Calculated properties

non-crystalline InGaZnO₄ formed by cooling at 270 kelvin per picosecond, O atom (bonded to 2 Ga and 2 Zn; 3.38 Å from the defect) at an O vacancy (charge +2; the missing O was bonded to 1 In, 1 Ga and 1 Zn; nearest metals Zn at 1.7 Å, In at 2.1 Å, Ga at 2.9 Å, Zn at 3.2 Å and Zn at 3.5 Å) by LAK on r2SCAN geometries (remark: such values missed their lab check; a learned potential made the glass; includes a lasting rearrangement of the glass) => quadrupole coupling C_Q of ¹⁷O -3.44 MHz
amorphous ternary oxide containing gallium and zinc in a mole ratio of 1 to 2, O atom (bonded to 2 Ga and 2 Zn; 3.03 Å from the defect) at an O vacancy (charge 0; the missing O was bonded to 2 Ga and 1 Zn; nearest metals Ga at 1.5 Å, Ga at 1.6 Å, Zn at 2.0 Å, Zn at 2.7 Å and Zn at 3.6 Å) by HSE06 on r2SCAN geometries (remark: such values missed their lab check; a learned potential made the glass; the sign means little, as η is near 1) => quadrupole coupling C_Q of ¹⁷O 2.69 MHz
amorphous In-Ga-Zn oxide (In:Ga:Zn = 2:1:1), O atom (bonded to 1 In, 1 Ga and 2 Zn at 1.88 to 2.40 Å), defect-free, quenched sample 3 by r2SCAN with semicore states (remark: such values missed their lab check; a learned potential made the glass) => quadrupole coupling C_Q of ¹⁷O 3.85 MHz
amorphous In-Ga-Zn-O (In:Ga:Zn = 3:1:1), O atom (neighbours Ga at 1.94 Å (which has 4 O), In at 2.07 Å (5 O), In at 2.24 Å (5 O), In at 2.39 Å (6 O); 2.27 Å from the defect) at an O vacancy holding one H (charge +1; as H on metal; the missing O was bonded to 2 In and 1 Ga; nearest metals Ga at 1.6 Å, In at 2.2 Å, In at 2.6 Å, In at 3.2 Å and In at 3.6 Å) by r²SCAN (remark: such values missed their lab check; a learned potential made the glass) => quadrupole coupling C_Q of ¹⁷O 2.44 MHz, field-gradient asymmetry η 0.55
amorphous In-Ga-Zn-O (In:Ga:Zn = 2:2:1), O atom (bonded to 2 In and 2 Ga; 2.44 Å from the defect) at interstitial H (charge +1; as a hydroxyl; nearest metals Ga at 2.3 Å, Ga at 2.4 Å, Ga at 2.6 Å, Zn at 2.7 Å and In at 2.7 Å) by r²SCAN (remark: such values missed their lab check; a learned potential made the glass) => quadrupole coupling C_Q of ¹⁷O -2.70 MHz, field-gradient asymmetry η 0.70
amorphous In-Ga-Zn-O (In:Ga:Zn = 1:1:4), O atom (bonded to 1 Ga and 3 Zn at 1.85 to 2.07 Å), defect-free, quenched sample 1 by LAK on r2SCAN geometries (remark: such values missed their lab check; a learned potential made the glass) => quadrupole coupling C_Q of ¹⁷O -2.29 MHz
amorphous In-Ga-Zn-O (In:Ga:Zn = 5:1:6), O atom (bonded to 2 In and 1 Zn; 2.58 Å from the defect) at interstitial H (charge -1; as H on metal; nearest metals In at 2.1 Å, In at 2.2 Å, In at 2.2 Å, In at 2.9 Å and Zn at 2.9 Å) by LAK on r2SCAN geometries (remark: such values missed their lab check; a learned potential made the glass; usually not the lowest form at this charge) => quadrupole coupling C_Q of ¹⁷O 3.45 MHz
amorphous ternary oxide containing indium and gallium in a mole ratio of 1 to 1, O atom (bonded to 1 In and 2 Ga at 1.83 to 2.10 Å), defect-free, quenched sample 4 by r2SCAN with semicore states (remark: such values missed their lab check; a learned potential made the glass) => quadrupole coupling C_Q of ¹⁷O 6.34 MHz